FeV in No. 221, -3% equibiaxial strain in (001) by LDA (remark: doubtful) → energy relative to the unstrained cell 4.976 meV/atom, mean in-plane stress, positive in tension 0.400 GPa
CdIr2Sn2 in No. 164, +3% biaxial strain in (0001), no Poisson relaxation by CHGNet 0.3.0 (machine-learned potential) → energy relative to the unstrained cell 22.03 meV/atom, mean in-plane stress, positive in tension 6.002 GPa
V5Pd in No. 65, under uniaxial strain of -2.25% in the [001] direction, other dimensions fixed by SevenNet-l3i5 (machine-learned potential) → energy relative to the unstrained cell 5.419 meV/atom, uniaxial stress, positive in tension -5.800 GPa
CuHg2GaTe3S in No. 8, +3.6% biaxial strain in (001), no Poisson relaxation by r²SCAN → energy relative to the unstrained cell 22.03 meV/atom, mean in-plane stress, positive in tension 3.097 GPa
BaCaBi2O4I2 in No. 38, +2% equibiaxial strain in (001) by GGA-PBEsol → energy relative to the unstrained cell 6.044 meV/atom, mean in-plane stress, positive in tension 2.090 GPa
HgPtCl6 in C2/m, +3% uniaxial strain along [001] by r2SCAN+D3(BJ) → energy relative to the unstrained cell 1.814 meV/atom, uniaxial stress, positive in tension 0.773 GPa
La2SeF2Cl2 in No. 166, [1-100] axis strained uniaxially by +1.2% by LDA → energy relative to the unstrained cell 1.042 meV/atom, uniaxial stress, positive in tension 1.286 GPa
MgVI4 in No. 166, [11-20] axis strained uniaxially by +3.6% by PET-OMat-S+D3(BJ) (machine-learned potential) → energy relative to the unstrained cell 6.234 meV/atom, uniaxial stress, positive in tension 1.666 GPa
In3Ga5Se5S3 in No. 156, +1.5% equibiaxial strain in (0001) by rVV10 → energy relative to the unstrained cell 3.235 meV/atom, mean in-plane stress, positive in tension 1.274 GPa
ScAl2N3 in No. 187, [1-100] axis strained uniaxially by +1.5% by MACE-MPA-0 (machine-learned potential) → energy relative to the unstrained cell 1.321 meV/atom, uniaxial stress, positive in tension 2.556 GPa
double perovskite strontium aluminum niobate, +3% equibiaxial strain in (111) by r²SCAN → energy relative to the unstrained cell 24.56 meV/atom, mean in-plane stress, positive in tension 10.92 GPa
hafnium monosulfide in No. 109, -1% equibiaxial strain in (001) by BEEF-vdW → energy relative to the unstrained cell 3.455 meV/atom, mean in-plane stress, positive in tension -3.145 GPa